1. clean (1̄11) face of HfO₂ in the monoclinic phase, C atom (in CF; bonded to F, and to O and Hf of the surface) of reacted CF2 (split into CF (on Hf and O) and F (on Hf)), surface coverage 0.76 nm⁻²: r2SCAN on r2SCAN+rVV10 geometries (remark: other products may be lower; less sure, as electrons probably drifted into a level that the hole pulls down) Bader charge of C with the core hole (hole charge included) 0.62 e, Bader electrons gained by the adsorbate upon core-hole creation (overestimates the charge transfer) 1.18
2. bare Cu(110), C atom (in C6H5CoO; bonded to H, 2 C and Co; one of 3 alike) of the adsorbed product of the step CoCp(CO)2 → Co(C5H5)(CO)* + CO*, coverage 0.93 per nm²: r2SCAN on r2SCAN+rVV10 geometries (remark: the product may have lower forms) Q_Bader of C (ground state) -0.03 e, Bader charge of C with the core hole (hole charge included) -1.25 e, Bader electrons gained by the adsorbate upon core-hole creation (overestimates the charge transfer) 0.75
3. fluorinated wurtzite ZnO(101̄0) (F coverage 11.9 nm⁻²), C atom (bonded to H and 2 O) of intact adsorbed HCOOH, surface coverage 0.75 nm⁻²: r2SCAN on r2SCAN+rVV10 geometries (remark: the surface is metastable, as it has a lower form; at best metastable, as a reacted form is lower) Q_Bader of C (ground state) 1.63 e
4. bixbyite In₂O₃ exposing an adsorbate-free (111) plane, C atom (bonded to 2 H, C and S) of intact adsorbed EtSH, surface coverage 0.56 nm⁻²: r2SCAN on r2SCAN+rVV10 geometries (remark: at best metastable, as a reacted form is lower) Q_Bader of C (ground state) -0.10 e, Bader charge of C with the core hole (hole charge included) -1.09 e, Bader electrons gained by the adsorbate upon core-hole creation (overestimates the charge transfer) 0.20
5. hydroxyl-terminated α-Al₂O₃(0001) at a bridging OH coverage of 15.3 nm⁻², C atom (in a molecule with no bond to the surface; bonded to 3 H and Si; one of 3 alike) of intact adsorbed SiMe3(OMe), surface coverage 0.73 nm⁻²: r2SCAN on r2SCAN+rVV10 geometries Q_Bader of C (ground state) -0.77 e, Bader charge of C with the core hole (hole charge included) -1.42 e, Bader electrons gained by the adsorbate upon core-hole creation (overestimates the charge transfer) 0.06, range of initial-state C 1s core-level shifts among like atoms (max − min) 0.19 eV
6. clean (1̄11) face of ZrO₂ in the monoclinic phase, C atom (in C4H12HfN2; bonded to 3 H and N; one of 4 alike) of the adsorbed product of the step Hf(NMe2)3* → Hf(NMe2)2* + NMe2* (earlier: Hf(NMe2)4 dissociates at its bond to NMe2), surface coverage 0.75 nm⁻²: r2SCAN on r2SCAN+rVV10 geometries (remark: the product may have lower forms) Q_Bader of C (ground state) 0.25 e, Bader charge of C with the core hole (hole charge included) -0.81 e, Bader electrons gained by the adsorbate upon core-hole creation (overestimates the charge transfer) 0.20, range of initial-state C 1s core-level shifts among like atoms (max − min) 0.48 eV
7. bare (010)-oriented β-Ga₂O₃ surface, C atom (in C2H5; bonded to 3 H and C) of reacted AlEt3 (split into C4H10Al (on Ga and O) and C2H5 (on Ga)), surface coverage 0.73 nm⁻²: r2SCAN on r2SCAN+rVV10 geometries (remark: the surface is metastable, as it has a lower form; other products may be lower) Q_Bader of C (ground state) 0.00 e, Bader charge of C with the core hole (hole charge included) -1.06 e, Bader electrons gained by the adsorbate upon core-hole creation (overestimates the charge transfer) 0.23
8. NbN [P6̄m2, hexagonal], interstitial carbon (Cᵢ) diffusion, minimum-energy state with C replacing and expelling an N atom, at the highest saddle for diffusion within the (001) plane, 2 N around C: r²SCAN Bader charge on C -0.57 e, QTAIM atomic basin volume of C 7.1 Å3
9. OH/H-terminated Si(100)-(2×1) (one of each per dimer, all OH on the same side of the dimer row), C atom (in a molecule with no bond to the surface; bonded to 2 N) of intact adsorbed 1,3-dimethylimidazol-2-ylidene, surface coverage 0.85 nm⁻²: r2SCAN on r2SCAN+rVV10 geometries (remark: the surface is metastable, as it has a lower form; at best metastable, as a reacted form is lower; less sure, as electrons probably drifted into a level that the hole pulls down) Bader charge of C with the core hole (hole charge included) -0.05 e, Bader electrons gained by the adsorbate upon core-hole creation (overestimates the charge transfer) 0.16
10. bare Ir(111), C atom (bonded to H and 2 C) of intact adsorbed Ir(acac)3, coverage 0.63 per nm²: r2SCAN on r2SCAN+rVV10 geometries Q_Bader of C (ground state) 0.10 e
11. (0001) face of hexagonal-phase La₂O₃ after hydroxylation, with OH at an areal density of 10.0 nm⁻², C atom (in C7H12HfNO; bonded to 3 H and N; one of 2 alike) of the adsorbed product of the step O-Hf(C5H5)(NMe2)2* + H2O → O-Hf(C5H5)(NMe2)(OH)* + HNMe2 (earlier: HfCp(NMe2)3 binds at O-H and loses NMe2 as HNMe2), surface coverage 0.83 nm⁻²: r2SCAN on r2SCAN+rVV10 geometries (remark: one of several forms of this termination; the surface is metastable, as it has a lower form; the product may have lower forms) Q_Bader of C (ground state) 0.37 e
12. adsorbate-free Pd(111), C atom (in C2H6N; bonded to 3 H and N; one of 2 alike) of the adsorbed product of the step Ti(NMe2)4 → Ti(NMe2)3* + NMe2*, surface coverage 0.95 nm⁻²: r2SCAN on r2SCAN+rVV10 geometries (remark: the product may have lower forms) Q_Bader of C (ground state) 0.29 e, Bader charge of C with the core hole (hole charge included) -0.75 e, Bader electrons gained by the adsorbate upon core-hole creation (overestimates the charge transfer) 0.67, range of initial-state C 1s core-level shifts among like atoms (max − min) 0.06 eV
13. bare (0001)-oriented β-Si₃N₄ surface, C atom (in C3H7O; bonded to 3 H and C; one of 2 alike) of reacted AlMe2(OiPr) (split into Al (on N), 2 × CH3 (on Si) and C3H7O (on Si)), surface coverage 0.67 nm⁻²: r2SCAN on r2SCAN+rVV10 geometries (remark: the surface is metastable, as it has a lower form; other products may be lower) Q_Bader of C (ground state) 0.01 e, Bader charge of C with the core hole (hole charge included) -1.13 e, Bader electrons gained by the adsorbate upon core-hole creation (overestimates the charge transfer) 0.11, range of initial-state C 1s core-level shifts among like atoms (max − min) 0.32 eV
14. adsorbate-free Ti(0001), C atom (in C3H7Si; bonded to 3 H and Si) of reacted SiMe3Cl (split into C3H7Si (on Ti), 2 × H (on Ti) and Cl (on Ti)), surface coverage 0.84 nm⁻²: r2SCAN on r2SCAN+rVV10 geometries (remark: other products may be lower) Q_Bader of C (ground state) -0.73 e, Bader charge of C with the core hole (hole charge included) -1.38 e, Bader electrons gained by the adsorbate upon core-hole creation (overestimates the charge transfer) 0.65
15. amorphous SiO₂ with surface densities of 2.1 OSi(CH3)3 and 2.1 OH per nm², C atom (in C11H20O2; bonded to O and 2 C, and to C of the surface) of reacted 2,2,6,6-tetramethyl-3,5-heptanedione (enol) (turned into C12H23O2 (with CH3 from the slab, on Si)), surface coverage 0.69 nm⁻²: r2SCAN on r2SCAN+rVV10 geometries (remark: one small patch, and a learned potential made the glass; the surface is metastable, as it has a lower form; other products may be lower) Q_Bader of C (ground state) 0.48 e, Bader charge of C with the core hole (hole charge included) -0.52 e, Bader electrons gained by the adsorbate upon core-hole creation (overestimates the charge transfer) 0.58
16. bare In0.5Ga0.5As(110), C atom (in CH3; bonded to 3 H, and to Ga of the surface) of reacted GaMe3 (split into C2H6Ga (on As) and CH3 (on Ga)), coverage 0.69 per nm²: r2SCAN on r2SCAN+rVV10 geometries (remark: the alloy is an ordered stand-in; other products may be lower) Q_Bader of C (ground state) -0.44 e, Bader charge of C with the core hole (hole charge included) -1.22 e, Bader electrons gained by the adsorbate upon core-hole creation (overestimates the charge transfer) 0.41
17. 4H-SiC [P6₃mc, hexagonal], (Cᵢ–Ti_Si) defect complex, 4H polytype, charge 0, on the Si site with 4 C at 1.88 to 1.89 Å and the C site with 4 Si at 1.89 Å, atom: C with 3 Si at 1.83 Å and 1 Ti at 2.06 Å, 2.1 Å from the defect: r²SCAN QTAIM atomic charge of C in the ground state -2.59 e, change in C Bader charge relative to the perfect crystal 0.14 e
18. adsorbate-free Mo(110), C atom (bonded to 3 H and N; one of 2 alike) of intact adsorbed SiH3(NMe2), surface coverage 0.89 nm⁻²: r2SCAN on r2SCAN+rVV10 geometries (remark: at best metastable, as a reacted form is lower) Q_Bader of C (ground state) 0.32 e, Bader charge of C with the core hole (hole charge included) -0.79 e, Bader electrons gained by the adsorbate upon core-hole creation (overestimates the charge transfer) 0.52